First-principles data

| Compound | System | Functional | Remark | Workfunction [eV] |
|---|---|---|---|---|
| SnCuO₂ | two-dimensional crystal, uniaxial strain εyy = +3%, y in-plane and ⊥ shortest lattice vector | GGA-PBEsol | doubtful | 5.3 |
| TiSnS₂Se₂ | two-dimensional crystal | revPBE | - | 5.8 |